Computed values

- Cu16HgZn7Ge8S32 [P-42m]: r2SCANh calculated Eg (with SOC) 1.45 eV, mass density 4.56 g/cm3, decomposition energy (negative if stable) 4 meV atom⁻¹